{"compound": "CH3Br adsorbed on Mo(321)", "method": "r2SCAN+rVV10//rev-vdW-DF2", "remark": "the same calculation in rev-vdW-DF2 missed its lab check on binding energies", "harmonic Gibbs free energy of adsorption at 10 Pa and 200 °C [eV]": -0.08, "harmonic Gibbs free energy of adsorption at 10 Pa and 300 °C [eV]": 0.13, "harmonic Gibbs free energy of adsorption at 10 Pa and 400 °C [eV]": 0.34}
{"compound": "adsorbed NbI3 on Si-terminated NbSi2(10-12)", "method": "optB88-vdW//rev-vdW-DF2", "remark": "the same calculation in rev-vdW-DF2 missed its lab check on binding energies; the surface itself rearranges", "harmonic Gibbs free energy of adsorption at 10 Pa and 200 °C [eV]": -3.40, "harmonic Gibbs free energy of adsorption at 10 Pa and 300 °C [eV]": -3.09, "harmonic Gibbs free energy of adsorption at 10 Pa and 400 °C [eV]": -2.79}
{"compound": "cyclo-CH(CH3)CH2CH2CH2CH2_ads at the Ir(111) surface", "method": "rev-vdW-DF2", "remark": "this method missed its lab check on binding energies", "harmonic Gibbs free energy of adsorption at 10 Pa and 200 °C [eV]": 0.41, "harmonic Gibbs free energy of adsorption at 10 Pa and 300 °C [eV]": 0.67, "harmonic Gibbs free energy of adsorption at 10 Pa and 400 °C [eV]": 0.92}
{"compound": "SiCl2 adsorbed on Mo/Si-terminated tetragonal MoSi2(110)", "method": "RPBE//rev-vdW-DF2", "remark": "the same calculation in rev-vdW-DF2 missed its lab check on binding energies", "harmonic Gibbs free energy of adsorption at 10 Pa and 200 °C [eV]": -0.41, "harmonic Gibbs free energy of adsorption at 10 Pa and 300 °C [eV]": -0.16, "harmonic Gibbs free energy of adsorption at 10 Pa and 400 °C [eV]": 0.09}
{"compound": "adsorbed SiCl2 on Ni(111)", "method": "rev-vdW-DF2", "remark": "this method missed its lab check on binding energies", "harmonic Gibbs free energy of adsorption at 10 Pa and 200 °C [eV]": -1.58, "harmonic Gibbs free energy of adsorption at 10 Pa and 300 °C [eV]": -1.33, "harmonic Gibbs free energy of adsorption at 10 Pa and 400 °C [eV]": -1.08}
{"compound": "adsorbed SiI4 on Si-terminated CoSi2(111)", "method": "optB88-vdW//rev-vdW-DF2", "remark": "the same calculation in rev-vdW-DF2 missed its lab check on binding energies", "harmonic Gibbs free energy of adsorption at 10 Pa and 200 °C [eV]": 0.48, "harmonic Gibbs free energy of adsorption at 10 Pa and 300 °C [eV]": 0.74, "harmonic Gibbs free energy of adsorption at 10 Pa and 400 °C [eV]": 1.00}
{"compound": "CH3NH2 adsorbed on Cu(111)", "method": "r2SCAN+rVV10//rev-vdW-DF2", "remark": "the same calculation in rev-vdW-DF2 missed its lab check on binding energies", "harmonic Gibbs free energy of adsorption at 10 Pa and 200 °C [eV]": 0.22, "harmonic Gibbs free energy of adsorption at 10 Pa and 300 °C [eV]": 0.46, "harmonic Gibbs free energy of adsorption at 10 Pa and 400 °C [eV]": 0.69}
{"compound": "adsorbed SiI2 on Si-terminated TaSi2(10-12)", "method": "optB88-vdW//rev-vdW-DF2", "remark": "the same calculation in rev-vdW-DF2 missed its lab check on binding energies; some starts fell apart, so it may be short-lived", "harmonic Gibbs free energy of adsorption at 10 Pa and 200 °C [eV]": -0.83, "harmonic Gibbs free energy of adsorption at 10 Pa and 300 °C [eV]": -0.56, "harmonic Gibbs free energy of adsorption at 10 Pa and 400 °C [eV]": -0.29}
{"compound": "adsorbed CH3NCH2 on Rh(111)", "method": "rev-vdW-DF2", "remark": "this method missed its lab check on binding energies", "harmonic Gibbs free energy of adsorption at 10 Pa and 200 °C [eV]": -0.40, "harmonic Gibbs free energy of adsorption at 10 Pa and 300 °C [eV]": -0.13, "harmonic Gibbs free energy of adsorption at 10 Pa and 400 °C [eV]": 0.15}
{"compound": "adsorbed RhF5 on Al/Rh-terminated RhAl(110)", "method": "RPBE//rev-vdW-DF2", "remark": "the same calculation in rev-vdW-DF2 missed its lab check on binding energies", "harmonic Gibbs free energy of adsorption at 10 Pa and 200 °C [eV]": -4.77, "harmonic Gibbs free energy of adsorption at 10 Pa and 300 °C [eV]": -4.51, "harmonic Gibbs free energy of adsorption at 10 Pa and 400 °C [eV]": -4.26}
{"compound": "Mo(N(CH3)2)4 adsorbed on Mo/N-terminated β-Mo2N(001)", "method": "rev-vdW-DF2", "remark": "this method missed its lab check on binding energies", "harmonic Gibbs free energy of adsorption at 10 Pa and 200 °C [eV]": -2.18, "harmonic Gibbs free energy of adsorption at 10 Pa and 300 °C [eV]": -1.81, "harmonic Gibbs free energy of adsorption at 10 Pa and 400 °C [eV]": -1.43}
{"compound": "adsorbed SiH3Cl on Si-terminated Mo3Si(110)", "method": "optB88-vdW//rev-vdW-DF2", "remark": "the same calculation in rev-vdW-DF2 missed its lab check on binding energies", "harmonic Gibbs free energy of adsorption at 10 Pa and 200 °C [eV]": -0.18, "harmonic Gibbs free energy of adsorption at 10 Pa and 300 °C [eV]": 0.07, "harmonic Gibbs free energy of adsorption at 10 Pa and 400 °C [eV]": 0.33}
{"compound": "adsorbed NHNH on Ru(0001)", "method": "r2SCAN+rVV10//rev-vdW-DF2", "remark": "the same calculation in rev-vdW-DF2 missed its lab check on binding energies", "harmonic Gibbs free energy of adsorption at 10 Pa and 200 °C [eV]": -1.55, "harmonic Gibbs free energy of adsorption at 10 Pa and 300 °C [eV]": -1.29, "harmonic Gibbs free energy of adsorption at 10 Pa and 400 °C [eV]": -1.03}
{"compound": "AlH2Cl adsorbed on Al-terminated γ-TiAl(110)", "method": "optB88-vdW//rev-vdW-DF2", "remark": "the same calculation in rev-vdW-DF2 missed its lab check on binding energies; a bond is so stretched that an adsorbate may be little more than its pieces", "harmonic Gibbs free energy of adsorption at 10 Pa and 200 °C [eV]": -0.74, "harmonic Gibbs free energy of adsorption at 10 Pa and 300 °C [eV]": -0.49, "harmonic Gibbs free energy of adsorption at 10 Pa and 400 °C [eV]": -0.23}
{"compound": "Al-terminated Al3Ta(110) slab carrying adsorbed Al(CH3CH(CH2)CH3)I2", "method": "RPBE//rev-vdW-DF2", "remark": "the same calculation in rev-vdW-DF2 missed its lab check on binding energies", "harmonic Gibbs free energy of adsorption at 10 Pa and 200 °C [eV]": 0.49, "harmonic Gibbs free energy of adsorption at 10 Pa and 300 °C [eV]": 0.78, "harmonic Gibbs free energy of adsorption at 10 Pa and 400 °C [eV]": 1.07}
{"compound": "SiCl2* on Si-terminated C54-TiSi2(111)", "method": "optB88-vdW//rev-vdW-DF2", "remark": "the same calculation in rev-vdW-DF2 missed its lab check on binding energies", "harmonic Gibbs free energy of adsorption at 10 Pa and 200 °C [eV]": -0.62, "harmonic Gibbs free energy of adsorption at 10 Pa and 300 °C [eV]": -0.37, "harmonic Gibbs free energy of adsorption at 10 Pa and 400 °C [eV]": -0.12}
{"compound": "SiH3N(C(CH3)(NCH3))(CH3) adsorbed on Si-terminated IrSi(011) (axes b < a < c)", "method": "r2SCAN+rVV10//rev-vdW-DF2", "remark": "the same calculation in rev-vdW-DF2 missed its lab check on binding energies; some starts fell apart, so it may be short-lived", "harmonic Gibbs free energy of adsorption at 10 Pa and 200 °C [eV]": -0.55, "harmonic Gibbs free energy of adsorption at 10 Pa and 300 °C [eV]": -0.25, "harmonic Gibbs free energy of adsorption at 10 Pa and 400 °C [eV]": 0.04}
{"compound": "CpH adsorbed on Sc/Si-terminated ScSi(010) (axes c < a < b)", "method": "optB88-vdW//rev-vdW-DF2", "remark": "the same calculation in rev-vdW-DF2 missed its lab check on binding energies", "harmonic Gibbs free energy of adsorption at 10 Pa and 200 °C [eV]": -0.28, "harmonic Gibbs free energy of adsorption at 10 Pa and 300 °C [eV]": -0.02, "harmonic Gibbs free energy of adsorption at 10 Pa and 400 °C [eV]": 0.23}
{"compound": "adsorbed CH3NHCCH on Al/Co-terminated CoAl(110)", "method": "RPBE//rev-vdW-DF2", "remark": "the same calculation in rev-vdW-DF2 missed its lab check on binding energies", "harmonic Gibbs free energy of adsorption at 10 Pa and 200 °C [eV]": -0.93, "harmonic Gibbs free energy of adsorption at 10 Pa and 300 °C [eV]": -0.65, "harmonic Gibbs free energy of adsorption at 10 Pa and 400 °C [eV]": -0.38}
{"compound": "SiH3N(C(CH3)(NCH3))(CH3) adsorbed on a nickel/silicon-terminated NiSi(111) slab", "method": "r2SCAN+rVV10//rev-vdW-DF2", "remark": "the same calculation in rev-vdW-DF2 missed its lab check on binding energies; some starts fell apart, so it may be short-lived", "harmonic Gibbs free energy of adsorption at 10 Pa and 200 °C [eV]": -1.04, "harmonic Gibbs free energy of adsorption at 10 Pa and 300 °C [eV]": -0.69, "harmonic Gibbs free energy of adsorption at 10 Pa and 400 °C [eV]": -0.34}
{"compound": "adsorbed Si3H8 on Co/Si-terminated CoSi(100)", "method": "optB88-vdW//rev-vdW-DF2", "remark": "the same calculation in rev-vdW-DF2 missed its lab check on binding energies; an adsorbate has partly split; some starts fell apart, so it may be short-lived", "harmonic Gibbs free energy of adsorption at 10 Pa and 200 °C [eV]": -1.70, "harmonic Gibbs free energy of adsorption at 10 Pa and 300 °C [eV]": -1.39, "harmonic Gibbs free energy of adsorption at 10 Pa and 400 °C [eV]": -1.08}
{"compound": "[CH3][N]1[SiH]2[N]([CH3])[C]12[CH3] adsorbed on Co(0001)", "method": "r2SCAN+rVV10//rev-vdW-DF2", "remark": "the same calculation in rev-vdW-DF2 missed its lab check on binding energies; some starts fell apart, so it may be short-lived", "harmonic Gibbs free energy of adsorption at 10 Pa and 200 °C [eV]": -2.35, "harmonic Gibbs free energy of adsorption at 10 Pa and 300 °C [eV]": -2.08, "harmonic Gibbs free energy of adsorption at 10 Pa and 400 °C [eV]": -1.81}
{"compound": "adsorbed CH3Cl on the Si-terminated (011) surface of MnP-type RhSi (axis convention b < a < c)", "method": "optB88-vdW//rev-vdW-DF2", "remark": "the same calculation in rev-vdW-DF2 missed its lab check on binding energies", "harmonic Gibbs free energy of adsorption at 10 Pa and 200 °C [eV]": 0.58, "harmonic Gibbs free energy of adsorption at 10 Pa and 300 °C [eV]": 0.78, "harmonic Gibbs free energy of adsorption at 10 Pa and 400 °C [eV]": 0.98}
{"compound": "SiI2 adsorbed on Si-terminated PtSi(011) (axes b < a < c)", "method": "r2SCAN+rVV10//rev-vdW-DF2", "remark": "the same calculation in rev-vdW-DF2 missed its lab check on binding energies", "harmonic Gibbs free energy of adsorption at 10 Pa and 200 °C [eV]": -1.24, "harmonic Gibbs free energy of adsorption at 10 Pa and 300 °C [eV]": -0.96, "harmonic Gibbs free energy of adsorption at 10 Pa and 400 °C [eV]": -0.70}